DFT results

RPBE-D3//r²SCAN+rVV10 gives MoOCl4 adsorbed on an amorphous SiO2 surface carrying 4.1 F per nm² (coverage 0.69 per nm², reacted: split into MoOCl3 (on O) and Cl (on Si), 1 Mo-Cl bond opened) (remark: not checked against measurements; one small patch, and a learned potential made the glass; the surface is metastable, as it has a lower form; other products may be lower) a reactive adsorption energy from the gas (negative if exothermic) of -0.93 eV.
r²SCAN+rVV10 gives the H2S/Si(100) adsorption system, bare p(2×2) substrate with buckled dimers (coverage 0.85 per nm², reacted: split into SH (on Si) and H (on Si), 1 S-H bond opened) (remark: this method missed its lab check; other products may be lower) a reactive adsorption energy from the gas (negative if exothermic) of -2.37 eV.
r²SCAN+rVV10 gives XeF2/Mo(110), clean surface (coverage 0.89 per nm², reacted: split into Xe (on Mo) and 2 × F (on Mo), 2 Xe-F bonds opened) (remark: this method missed its lab check) a reactive adsorption energy from the gas (negative if exothermic) of -7.53 eV.
rev-vdW-DF2 predicts that RuO4 adsorbed on bare NiSi(010), in the setting Pnma, whose b is the shortest axis (coverage 0.89 per nm², reacted: split into RuO3 (on Ni and Si) and O (on Si), 1 Ru-O bond opened) (remark: not checked against measurements; the thin slab distorts; the surface is metastable, as it has a lower form; other products may be lower) has a reactive adsorption energy from the gas (negative if exothermic) of -7.16 eV.
rev-vdW-DF2//r²SCAN+rVV10 gives acetylacetone (enol) adsorbed on hydroxylated bixbyite In2O3(111), with 3.4 bridging OH per nm² (coverage 0.56 per nm², reacted: split into C5H7O2 (on In) and H (on O), 1 O-H bond opened) (remark: not checked against measurements; other products may be lower) a reactive adsorption energy from the gas (negative if exothermic) of -1.33 eV.
r²SCAN+rVV10 gives Cl2 on clean NiAl(110) (coverage 1.08 per nm², reacted: split into 2 × Cl (on Al and Ni), 1 Cl-Cl bond opened) (remark: this method missed its lab check) a reactive adsorption energy from the gas (negative if exothermic) of -4.26 eV.
RPBE-D3//r²SCAN+rVV10 gives HBr on fluorinated cubic bixbyite Y2O3(111) with F_br at 3.1 nm⁻² (coverage 0.52 per nm², reacted: split into Br (on Y) and H (on O), 1 Br-H bond opened) (remark: not checked against measurements; other products may be lower) a reactive adsorption energy from the gas (negative if exothermic) of -2.52 eV.
ωB97M-V//r²SCAN+rVV10 predicts that 2,2,6,6-tetramethyl-3,5-heptanedione (enol) adsorbed on amorphous Si3N4 with 4.3 NH2 and 4.3 NH per nm² (coverage 0.43 per nm², reacted: 1 of its O on 1 Si, 1 of its C on 1 N, inserted into a surface bond, and in the surface 1 Si-N bond opened) (remark: not checked against measurements; one small patch, and a learned potential made the glass; the surface is metastable, as it has a lower form; other products may be lower) has a reactive adsorption energy from the gas (negative if exothermic) of -1.17 eV.
vdW-DF2 predicts that SiF4 adsorbed on bare RuAl(110) (coverage 1.00 per nm², reacted: split into SiF3 (on Ru) and F (on Al and Ru), 1 Si-F bond opened) (remark: the same calculation in r2SCAN+rVV10 missed its lab check; other products may be lower) has a reactive adsorption energy from the gas (negative if exothermic) of -0.60 eV.
rev-vdW-DF2 gives Hf(OMe)4 adsorbed on TiN(111), with a full layer of O in the places of the next N (coverage 1.08 per nm², reacted: split into HfC3H9O3 (on O) and CH3O (on Ti), 1 Hf-O bond opened) (remark: not checked against measurements; an idealized termination; counts from the monomer, though the vapour can be largely dimers; other products may be lower) a reactive adsorption energy from the gas (negative if exothermic) of -2.18 eV.
r²SCAN+rVV10 gives GaN(0001) with three F for every four top Ga atoms and adsorbed HCl (coverage 0.95 per nm², reacted: split into Cl (on Ga) and H (on F), 1 Cl-H bond opened) (remark: not checked against measurements; the slab has an unscreened polarization field; other products may be lower) a reactive adsorption energy from the gas (negative if exothermic) of -1.53 eV.
vdW-DF2 gives octafluorocyclobutane adsorbed on bare cubic TaN(100), distorted (coverage 0.65 per nm², reacted: split into C4F6 (on Ta) and 2 × F (on Ta), 2 C-F bonds opened) (remark: the same calculation in r2SCAN+rVV10 missed its lab check; the clean slab has a lower form in this method; the thin slab distorts; the surface is metastable, as it has a lower form) a reactive adsorption energy from the gas (negative if exothermic) of -5.43 eV.
rev-vdW-DF2//r²SCAN+rVV10 predicts that trisilylamine adsorbed on bare Si0.5Ge0.5(100), with buckled dimers (p(2×2)) (coverage 0.82 per nm², reacted: split into SiH3 (on Ge) and Si2NH6 (on Si), 1 Si-N bond opened) (remark: the same calculation in r2SCAN+rVV10 missed its lab check; one random arrangement of the alloy; other products may be lower) has a reactive adsorption energy from the gas (negative if exothermic) of -1.76 eV.
RPBE gives AsH3/Ru(0001), clean surface (coverage 0.99 per nm², reacted: split into As (on Ru) and 3 × H (on Ru), 3 As-H bonds opened) (remark: the same calculation in r2SCAN+rVV10 missed its lab check; other products may be lower) a reactive adsorption energy from the gas (negative if exothermic) of -3.48 eV.
vdW-DF2 predicts that SiHMe3 adsorbed on bare Ti(0001) (coverage 0.84 per nm², reacted: split into SiC3H9 (on Ti) and H (on Ti), 1 Si-H bond opened) (remark: the same calculation in r2SCAN+rVV10 missed its lab check; other products may be lower) has a reactive adsorption energy from the gas (negative if exothermic) of -1.50 eV.
RPBE-D3//r²SCAN+rVV10 gives SiHCl3 adsorbed at the bare (010) face of β-Ga2O3 (coverage 0.73 per nm², reacted: split into SiHCl2 (on Ga and O) and Cl (on Ga), 1 Si-Cl bond opened) (remark: not checked against measurements; the surface is metastable, as it has a lower form; other products may be lower) a reactive adsorption energy from the gas (negative if exothermic) of -2.66 eV.
RPBE-D3//r²SCAN+rVV10 predicts that atomic F adsorbed on diamond(100)-(2×1), with one H on each dimer atom (coverage 0.99 per nm², reacted: HF (with H from the surface, unbound)) (remark: not checked against measurements) has a reactive adsorption energy from the gas (negative if exothermic) of -1.90 eV and a reactive adsorption energy (against half a free F2 molecule) of -0.92 eV.
ωB97M-V//r²SCAN+rVV10 predicts that 1,3-dimethylimidazol-2-ylidene adsorbed on bare Cu2O(111) (coverage 0.81 per nm², reacted: C5H8N2O (with O from the surface, unbound)) (remark: other products may be lower) has a reactive adsorption energy from the gas (negative if exothermic) of -2.30 eV.
HSE06-D3//r²SCAN+rVV10 gives HF adsorbed on bare rutile TiO2(110) (coverage 0.87 per nm², reacted: split into F (on Ti) and H (on O), 1 F-H bond opened) (remark: not checked against measurements; depends on the slab's thickness) a reactive adsorption energy from the gas (negative if exothermic) of -1.63 eV.
vdW-DF2 predicts that AlMeCl2 adsorbed on bare W(110) (coverage 0.88 per nm², reacted: split into AlCH3 (on W) and 2 × Cl (on W), 2 Al-Cl bonds opened) (remark: the same calculation in r2SCAN+rVV10 missed its lab check; counts from the monomer, though the vapour can be largely dimers; other products may be lower) has a reactive adsorption energy from the gas (negative if exothermic) of -1.92 eV.
r²SCAN+rVV10 gives HCl/wz-ZnO(10-10) (clean) (coverage 0.75 per nm², reacted: split into Cl (on Zn) and H (on O), 1 Cl-H bond opened) (remark: not checked against measurements) a reactive adsorption energy from the gas (negative if exothermic) of -2.22 eV.
rev-vdW-DF2 gives clean Si-Co-Si trilayer-terminated CoSi2(111) with adsorbed B2H6 (coverage 0.91 per nm², reacted: split into B2H5 (on Co and Si) and H (on Co), 1 B-H bond opened) (remark: not checked against measurements; other products may be lower) a reactive adsorption energy from the gas (negative if exothermic) of -0.92 eV.
r²SCAN+rVV10 gives AsH3 on the bare (001) surface of TiSi2 in the C54 structure (coverage 0.64 per nm², reacted: split into AsH2 (on Si and Ti) and H (on Si and Ti), 1 As-H bond opened) (remark: not checked against measurements; the thin slab distorts; the surface is metastable, as it has a lower form; other products may be lower) a reactive adsorption energy from the gas (negative if exothermic) of -1.38 eV.
r²SCAN+rVV10 gives trimethylgallium (TMGa) on clean Al(111) (coverage 0.91 per nm², reacted: split into GaC2H6 (on Al) and CH3 (on Al), 1 Ga-C bond opened) (remark: this method missed its lab check; other products may be lower) a reactive adsorption energy from the gas (negative if exothermic) of -0.66 eV.